Calculated properties

| Compound | Space group | Case | Theory | Remark | Result |
|---|---|---|---|---|---|
| CdBe4S2Se3 | #44 | -3% uniaxial strain along [010] | LDA | - | V/N 16.9 Å3/atom |
| HfZrIn | P4/nmm | -2.4% biaxial strain in the (110) plane | r2SCAN | - | lowest optical phonon frequency at Γ (imaginary shown as negative) 74.11 1/cm |
| K2MgC2O6 | #166 | - | MACE-MPA-0 (machine-learned potential) | - | ΔH_f -2.07 eV per atom |
| Y3PdIn2Al3 | #189 | - | r2SCAN | - | mean density of states in a window of roughly ±0.2 eV centred on E_F 0.284 states/eV per atom |
| Ir2O3 | R-3c | - | r²SCAN+D3(BJ)-ATM | - | directionally averaged hole effective mass (harmonic mean) 4.732 mₑ |
| CuAgCoBr4 | #82 | +3% uniaxial strain along [110] | r2SCAN | - | V/N 27.9 Å3/atom |
| open-framework Si (Si24) | - | -1.6% uniaxial strain along [010] | PBEsol | - | lowest optical phonon frequency at Γ (imaginary shown as negative) 53.51 1/cm |
| HfCoNiGa | #44 | - | r2SCAN | doubtful: a missing or small moment may come from starting with too little spin, or none | theoretical density 11.27 g cm⁻³; average distance from each atom to its closest neighbor 2.596 Å; average distance from Ga to its 8 nearest neighbors 2.597 Å |